Computed values

GGA-PBEsol predicts that ScPtNiGa (P-6m2) (remark: without LO-TO splitting) has a maximum zone-center phonon frequency (no LO-TO splitting) of 263 cm⁻¹.

HISS predicts that a freestanding sheet of cupric sulfate (CuSO4) (P2_1/m) (2 layers) (remark: not the ground state) has an E_vac − E_VBM of 9.88 eV.

HSE06+D3(BJ) gives neutral gallium on the iodine site (GaI) (2-fold site) in digallium tetraiodide (GaI2) (C2/m) (24-atom cell) a calculated width of the largest electronic gap close to EF of 1.130 eV and a calculated HOMO-LUMO gap of 1.130 eV.

r²SCAN predicts that Cu2NiO3 (Pmmn) (remark: not the ground state) has a density of states N(E) averaged over approximately EF ± 0.4 eV of 0.380 states/eV per atom, a spin polarization P close to the Fermi level of 10.45 % and a largest single-site spin moment (m_max) of 1.607 Bohr magnetons.

r²SCAN predicts that a neutral Rb vacancy in CsRbTl2I4 (P2/m) (32-atom cell) has an average outward relaxation of the first-neighbor shell around the defect of 0.215 Å and a largest displacement of a host atom of 0.285 Å.

HSEsol predicts that Rh2Pt (I4/mmm) has a density of states N(E) averaged over approximately EF ± 0.4 eV of 1.045 states/eV per atom.

RS-DDH+SOC predicts that a substitutional cadmium impurity at the zinc site (CdZn) (site 1 of 5) in ordered Mg0.375Zn0.625Se0.5Te0.5 (Pm) (1 in 10) has a calculated width of the largest electronic gap close to EF of 1.991 eV and a calculated HOMO-LUMO gap of 1.991 eV.

GW (G₀W₀@r²SCAN) predicts that Ga3PAs2 (C2) has a calculated VBM–CBM gap of 1.99 eV.

GAM predicts that a neutral Ag vacancy in Ba6AgN (R-3) (32-atom cell) has a density of states N(E) averaged over approximately EF ± 0.4 eV of 1.200 states/eV per atom.

GGA-PBEsol gives a substitutional antimony impurity at the tin site (SbSn) in ordered Ru2ZnSn0.5Ge0.5 (P4/mmm) (1 in 4) a density of states N(E) averaged over approximately EF ± 0.4 eV of 0.870 states/eV per atom.

r²SCAN gives a (010) film of CuGeSiP3 (about 8 Å thick (on the ordered crystal's own axes), with As for the outermost P) an electron affinity of 5.07 eV.

r²SCAN+D3(BJ) gives neutral magnesium on the aluminum site (MgAl) (8-fold site) in SrMgInAl2 (Imm2) (25-atom cell) a density of states N(E) averaged over approximately EF ± 0.4 eV of 0.276 states/eV per atom.

r²SCAN+SOC predicts that a (1 0 1)-oriented Sc5PtAu4 surface (P4/mmm) (13.2 Å film) (remark: doubtful: it includes the strain energy of another functional's geometry) has a surface energy γ of 1.52 J m⁻².

Experimentally, YSi2 (phase not stated) has a work function of 3 eV. rev-vdW-DF2 gives a (1 1 0)-oriented tetragonal yttrium disilicide surface (5.5 Å film) a work function φ of 4.10 eV.

r²SCAN predicts that a (0001)-oriented surface of nickel monoselenide (NiSe) (P6_3/m) (7.5 Å film) has a mean NN distance of 2.245 Å, an extent of the slab's atomic coordinates along the surface normal of 5.755 Å and a smallest interatomic separation of 2.232 Å.

GGA-PBEsol gives HfNbCrN3 (C2/m) (remark: not the ground state) a net spin moment of 0.34 μB/atom.

r²SCAN predicts that a (0 0 1)-oriented MoNi2 surface (I4/mmm) (21.5 Å film) has a mean NN distance of 2.521 Å, an extent of the slab's atomic coordinates along the surface normal of 19.74 Å and a smallest interatomic separation of 2.467 Å.

r²SCAN gives ordered YPt2Ge1.5Si0.5 (P-4m2) a density of states N(E) averaged over approximately EF ± 0.4 eV of 0.443 states/eV per atom.

GGA-PBEsol predicts that Sr2AgZn (Amm2) has a density of states N(E) averaged over approximately EF ± 0.2 eV of 0.642 states/eV per atom, a mean Fermi speed of 4.309 10⁵ m/s, an arithmetic mean of the Voigt and Reuss shear moduli of 13.33 GPa, a polycrystalline Young's modulus (Hill) of 34.71 GPa, a Poisson's ratio νH in the Hill approximation of 0.302 and a longitudinal sound speed in the polycrystalline material of 3.137 km s⁻¹.

HSE gives a (0 1 0)-oriented Ba3Ag4Sn2 surface (C2/m) (7.2 Å film) a density of states N(E) averaged over approximately EF ± 0.2 eV of 0.490 states/eV per atom.

HISS gives the (11-20) surface of NiF3 (R-3) (9.6 Å film) an E_vac − E_VBM of 11.17 eV.

GGA-PBEsol predicts that a (11-20)-oriented ordered In0.25Ga0.75As0.25Sb0.75 surface (R3m) (8.6 Å film) has a calculated lowest direct band-gap energy E_dir of 0.852 eV.

GGA-PBEsol gives Si substituting for Te in MgTe (F-43m) (1 in 16) a substitutional energy of 4.44 eV.

HSE predicts that a (1 0 0)-oriented ordered Cd0.8Zn0.2S0.2Te0.8 surface (Imm2) (6.7 Å film) (remark: doubtful: the cells may differ in a second way, such as a distortion that only some of them made, so their differences needn't come from the stated change) has an electron affinity of 3.55 eV.

MACE-MPA-0 (machine-learned potential) predicts that a neutral vacancy on the aluminum sublattice (VAl) (site 1 of 2) in HfZr2Rh2NiAl3 (Cm) (27-atom cell, from the pure elements) has an E_form of 2.57 eV.

HSE predicts that a neutral vacancy on the sulfur sublattice (VS) (site 1 of 3) in RbTlS5 (Cm) (28-atom cell, from the pure elements) has an E_form of 0.17 eV.

N12 gives PtPdGe4 (R-3m) a density of states N(E) averaged over approximately EF ± 0.4 eV of 0.403 states/eV per atom.

rVV10 gives a freestanding sheet of ordered W0.5Mo0.5S1.5Se0.5 (Pmc2_1) (1 layer) a cleavage energy Ecl of 0.46 J m⁻².

GGA-PBEsol gives L12 TiAl3 (Pm-3m) a V/N of 15.4 A^3/atom.

HSE12 gives the (100) surface of Al2S3 (C2/m) (14.9 Å film) an E_vac − E_VBM of 7.09 eV.

PBEsol+U predicts that vanadium(II) oxide (VO) (P4/nmm) has a density of states N(E) averaged over approximately EF ± 0.2 eV of 0.622 states/eV per atom and a mean Fermi speed of 4.120 10⁵ m/s.

r²SCAN gives a (0001)-oriented Ti3In2 surface (R-3m) (4.9 Å film) (remark: doubtful: it includes the strain energy of another functional's geometry) a surface energy γ of 1.57 J m⁻².